With scalar-relativistic Hartree-Fock, we obtain for an isolated pair of neutral Ag and Ir atoms (lowest electronic state found, relative to the separate atoms) (remark: not checked against measurements) an interaction energy (0.4 Å apart) of 8069.4 eV, an interaction energy (0.45 Å apart) of 5587.0 eV, an interaction energy (0.5 Å apart) of 3980.7 eV, an interaction energy (0.6 Å apart) of 2176.2 eV, an interaction energy (0.7 Å apart) of 1249.9 eV and an interaction energy (0.8 Å apart) of 729.3 eV.